First-principles data

Ta$_4$Nb$_2$C$_3$ (space group P31m, trigonal)
functional: GGA-PBEsol
average DOS within approximately ±0.4 eV of the Fermi level: 0.338 states/eV per atom

LaAg2Al2 (space group P4/nmm)
functional: r2SCAN-L
average DOS within approximately ±0.4 eV of the Fermi level: 0.609 states/eV per atom

Mg$_5$Zn (space group R32, rhombohedral), Hg-for-Zn substitution, 1 in every 8 substituted
functional: HISS
remark: doubtful
average DOS within approximately ±0.4 eV of the Fermi level: 0.270 states/eV per atom

γ′-trinickel aluminide (space group Pm-3m, cubic), Sb-for-Al substitution, 1 in every 8 substituted
functional: MS-PBEl
average DOS within approximately ±0.4 eV of the Fermi level: 0.568 states/eV per atom
spin polarization near the Fermi level: -43.48 %
maximum spin magnetic moment on a single atom: 0.351 Bohr magnetons